DFT results

a-InGaZnO4 model prepared by cooling at 270 K/ps, Zn atom (bonded to 5 O; to 4 O without the defect; 3.47 Å from the defect) at an O vacancy holding one H (charge +1; as H on metal; the missing O was bonded to 1 In and 2 Ga; nearest metals Ga at 1.8 Å, Ga at 2.0 Å, In at 2.5 Å, In at 3.2 Å and Zn at 3.2 Å)
functional: HSE06 on r²SCAN geometries
remark: such values missed their lab check; a learned potential made the glass; includes a lasting rearrangement of the glass
quadrupole coupling C_Q of ⁶⁷Zn: -18.5 MHz